r2SCAN+rVV10 gives triclinic C15H30O4 (P1, no. 1) a Bader volume averaged over C sites of 7.7 Å3, a Bader volume averaged over H sites of 5.9 Å3 and a Bader volume averaged over O sites of 15.5 Å3.